DFT results

HSE06 on r2SCAN geometries run on BN, recoiling B atom, hexagonal BN structure, bonded to 3 N, 192-atom cell at 0 K, at r2SCAN+rVV10's lattice, kicked about 3° off [-1010], 3° from pointing at a bonded neighbour, on a line that passes 0.1 Å from the N atom 1.4 Å ahead, one trajectory after a recoil of 39.1 eV (remark: not checked against measurements) finished: excess potential energy ΔE_pot over the pristine lattice at the trajectory's highest-energy snapshot = 29.43 eV
r2SCAN meta-GGA run on gallium nitride (#186), N PKA, wurtzite (B4), 4-fold coordinated by Ga, 192-atom box at 0 K, initial momentum tilted about 3° from [11-20] and 38° from the bond vector toward a neighbor, with the N atom 3.2 Å ahead lying 0.2 Å off the recoil axis, one simulation with 15.7 eV transferred to the struck atom (remark: not checked against measurements) finished: excess potential energy ΔE_pot over the pristine lattice at the trajectory's highest-energy snapshot = 13.15 eV